TASK on r2SCAN geometries gives cubic SrTiO3 (Pm-3m) with Ta at 6.25% of the Ti positions and a dopant density of 1.0 × 10²¹ /cm³ (neutral dopants arranged periodically, fixed undoped r2SCAN cell, without spin-orbit interaction) (remark: not checked against measurements; forms that distort the whole host were lower) a shift of the valence band edge on doping (aligned at the host's cores) of -0.081 eV, a spectral weight kept by the valence band edge of 99 %, a share of the valence band edge on Ta of 0.0 %, a shift of the conduction band edge on doping (aligned at the host's cores) of 0.067 eV, a spectral weight kept by the conduction band edge of 99 % and a share of the conduction band edge on Ta of 3.0 %.
HSE06 on r2SCAN geometries predicts that Se-substituted AlP (F-43m, P-site dopant fraction 6.25%, dopant concentration 1.5×10²¹ cm⁻³) (neutral dopants arranged periodically, fixed undoped r2SCAN cell, without spin-orbit interaction) (remark: not checked against measurements) has a shift of the valence band edge on doping (aligned at the host's cores) of -0.114 eV, a spectral weight kept by the valence band edge of 98 %, a share of the valence band edge on Se of 2.8 %, a shift of the conduction band edge on doping (aligned at the host's cores) of -0.118 eV, a spectral weight kept by the conduction band edge of 100 % and a share of the conduction band edge on Se of 3.2 %.
TASK on r2SCAN geometries gives InN (P63mc) with Ge on 2.78% of the In sites (8.9×10²⁰ cm⁻³) (periodic array of neutral dopants, at the undoped r2SCAN lattice, no spin-orbit coupling) (remark: not checked against measurements) a shift of the valence band edge on doping (aligned at the host's cores) of -0.030 eV, a spectral weight kept by the valence band edge of 93 %, a share of the valence band edge on Ge of 0.1 %, a shift of the conduction band edge on doping (aligned at the host's cores) of -0.101 eV, a spectral weight kept by the conduction band edge of 98 % and a share of the conduction band edge on Ge of 1.6 %.
TASK on r2SCAN geometries predicts that cubic SrTiO3 (Pm-3m) with Mo on 3.7% of the Ti sites (6.2×10²⁰ cm⁻³) (periodic array of neutral dopants, at the undoped r2SCAN lattice, site symmetry 4/mmm, no spin-orbit coupling) (remark: not checked against measurements; another form is close in energy, and other methods may prefer it) has a shift of the valence band edge on doping (aligned at the host's cores) of -0.030 eV, a spectral weight kept by the valence band edge of 100 %, a share of the valence band edge on Mo of 0.0 % and a spin splitting of the valence band edge (minority minus majority) of -0.002 eV.
TASK on r2SCAN+rVV10 geometries predicts that Br-doped 2H-WSe2 (P63/mmc) with 1% of Se sites substituted (3.2×10²⁰ cm⁻³) (periodically doped bulk layered solid, neutral dopants, cell held at the pristine r2SCAN+rVV10 size and shape, no spin-orbit interaction) (remark: not checked against measurements; its carriers are neither clearly free nor bound) has a shift of the valence band edge on doping (aligned at the host's cores) of -0.015 eV, a spectral weight kept by the valence band edge of 99 %, a share of the valence band edge on Br of 0.1 % and a spin splitting of the valence band edge (minority minus majority) of 0.010 eV.
TASK on r2SCAN geometries gives cubic SrTiO3 (Pm-3m) with Cl on 4.17% of the O sites (2.1×10²¹ cm⁻³) (periodic array of neutral dopants, at the undoped r2SCAN lattice, no spin-orbit coupling) (remark: not checked against measurements; forms that distort the whole host were lower) a shift of the valence band edge on doping (aligned at the host's cores) of -0.063 eV, a spectral weight kept by the valence band edge of 96 %, a share of the valence band edge on Cl of 3.2 %, a shift of the conduction band edge on doping (aligned at the host's cores) of 0.072 eV, a spectral weight kept by the conduction band edge of 86 % and a share of the conduction band edge on Cl of 1.0 %.
TASK on r2SCAN+rVV10 geometries predicts that Ru-doped 2H-MoTe2 (P63/mmc) with 4.17% of Mo sites substituted (5.4×10²⁰ cm⁻³) (bulk, supercell with neutral dopants, fixed undoped r2SCAN+rVV10 lattice, Wyckoff site symmetry mm2, spin-orbit coupling omitted) (remark: not checked against measurements; another form is close in energy, and other methods may prefer it) has a shift of the valence band edge on doping (aligned at the host's cores) of -0.061 eV, a spectral weight kept by the valence band edge of 88 %, a share of the valence band edge on Ru of 3.1 %, a shift of the conduction band edge on doping (aligned at the host's cores) of -0.029 eV, a spectral weight kept by the conduction band edge of 55 % and a share of the conduction band edge on Ru of 3.5 %.
HSE06 on r2SCAN geometries gives Ia-3 In2O3 containing 1.9×10²¹ P atoms/cm³ in place of 6.25% of the In atoms (ordered array of neutral impurities, 6 nearest-neighbor O, pure host's r2SCAN lattice, local symmetry 2, spin-orbit coupling neglected) (remark: not checked against measurements; the host is distorted throughout the cell; its carriers just fill a band of the ordered array, and might be free in a random alloy) a shift of the valence band edge on doping (aligned at the host's cores) of -0.208 eV, a spectral weight kept by the valence band edge of 54 %, a share of the valence band edge on P of 0.1 %, a shift of the conduction band edge on doping (aligned at the host's cores) of -0.528 eV, a spectral weight kept by the conduction band edge of 84 % and a share of the conduction band edge on P of 1.2 %.
TASK on r2SCAN geometries predicts that Sb-doped Zn2SnO4 (P4122), 6.25% Sb_Zn, 1.5×10²¹ cm⁻³ (ordered array of neutral impurities, 4 nearest-neighbor O, pure host's r2SCAN lattice, local symmetry 2, spin-orbit coupling neglected) (remark: not checked against measurements) has a shift of the valence band edge on doping (aligned at the host's cores) of -0.059 eV, a spectral weight kept by the valence band edge of 95 %, a share of the valence band edge on Sb of 0.1 %, a shift of the conduction band edge on doping (aligned at the host's cores) of 0.392 eV, a spectral weight kept by the conduction band edge of 69 % and a share of the conduction band edge on Sb of 7.5 %.
TASK on r2SCAN geometries gives AlN (P63mc) with Te on 1.39% of the N sites (6.7×10²⁰ cm⁻³) (periodic array of neutral dopants, at the undoped r2SCAN lattice, site symmetry m, no spin-orbit coupling) (remark: not checked against measurements) a shift of the valence band edge on doping (aligned at the host's cores) of -0.113 eV, a spectral weight kept by the valence band edge of 78 %, a share of the valence band edge on Te of 3.0 %, a spin splitting of the valence band edge (minority minus majority) of 0.010 eV, a shift of the conduction band edge on doping (aligned at the host's cores) of -0.034 eV and a spectral weight kept by the conduction band edge of 78 %.
r2SCAN meta-GGA gives Sn-substituted InSb (F-43m, 6.25% Sn occupancy on the In site, 9.0×10²⁰ cm⁻³) (periodic dopant array, charge state q = 0, cell fixed to the undoped r2SCAN+rVV10 lattice, no SOC) (remark: not checked against measurements) a shift of the valence band edge on doping (aligned at the host's cores) of -0.066 eV, a spectral weight kept by the valence band edge of 99 %, a share of the valence band edge on Sn of 1.0 %, a shift of the conduction band edge on doping (aligned at the host's cores) of -0.170 eV, a spectral weight kept by the conduction band edge of 95 % and a share of the conduction band edge on Sn of 4.2 %.
TASK on r2SCAN geometries gives GaAlAs2 (P-4m2) with Mg on 6.25% of the Ga sites (6.8×10²⁰ cm⁻³) (ordered alloy, periodic array of neutral dopants, at the undoped r2SCAN lattice, no spin-orbit coupling) (remark: not checked against measurements) a shift of the valence band edge on doping (aligned at the host's cores) of 0.055 eV, a spectral weight kept by the valence band edge of 97 %, a share of the valence band edge on Mg of 0.4 %, a shift of the conduction band edge on doping (aligned at the host's cores) of 0.068 eV, a spectral weight kept by the conduction band edge of 82 % and a share of the conduction band edge on Mg of 0.1 %.